Calculated properties

Compound, Space group, Case, measured, Functional, Result
VZnCd2, P4/mmm, -, -, r²SCAN, density ρ 8.344 g/cm3; average nearest-neighbor distance 2.870 angstrom; lattice parameter a 4.058 angstrom; c-axis lattice parameter 4.122 angstrom; mean distance d_avg of the 12 nearest atoms from the Zn site 2.885 angstrom
SiC, P3m1, "uniaxial [1-100] strain of +2%, laterally clamped", "unstrained SiC (6H, P63mc): band gap = 2.9 eV (298 K)", LDA, calculated energy gap 1.6 eV